We ran r2SCAN meta-GGA on Ba2Sn2Zn [C2/m] and found that its mean atoms-in-molecules (AIM) charge on Ba is 1.19 e, its mean atoms-in-molecules (AIM) charge on Zn is -0.22 e and its mean atoms-in-molecules (AIM) charge on Sn is -1.07 e. When Au4Ge3La2Sn [P-4m2] is calculated with r2SCAN meta-GGA, the mean atoms-in-molecules (AIM) charge on La is 1.65 e, the mean atoms-in-molecules (AIM) charge on Au is -0.93 e, the mean atoms-in-molecules (AIM) charge on Sn is 0.37 e and the mean atoms-in-molecules (AIM) charge on Ge is 0.01 e.